Computed values

HfTa3Si2 (space group Fmm2, no. 42); DFT (r2SCAN); ρ 13.02 g/cc; ΔE vs. competing phases 34 meV per atom; atomization energy per atom 7.24 eV/atom; N(EF) 0.54 per eV per atom
CuZn3B6O13 (space group Cm, no. 8); r2SCAN+U; ρ 4.26 g/cc; ΔE vs. competing phases 25 meV per atom